rhombohedral LiNbO₃ (space group R3c, rhombohedral), LiNbO3-type structure, in biaxial tension in (11-20), equal strains in the plane, free along its normal / r²SCAN / length of the most stretched Li–O bond at 0% biaxial strain: 2.049 Å / length of the most stretched Li–O bond at 0.8% biaxial strain: 2.071 Å / length of the most stretched Li–O bond at 2% biaxial strain: 2.104 Å / length of the most stretched Li–O bond at 4% biaxial strain: 2.198 Å / length of the most stretched Li–O bond at 6% biaxial strain: 2.359 Å